{"compound": "amorphous SiO₂ with a surface OH density of 4.1 nm⁻²", "system": "band of the O-H stretch of hydrogen-bonded OH bonded to Si (the higher in wavenumber of 2 such; 2 modes per cell) at the reacting site after the step O-H* + SiMe3Cl → O-SiMe3* + HCl, 1.5 nm² cell", "method": "r²SCAN+rVV10", "remark": "such values missed their lab check in r2SCAN+rVV10; one small patch, and a learned potential made the glass; the product may have lower forms; rough for a hydrogen-bonded group", "band position with Morse anharmonic correction [cm^-1]": 3376}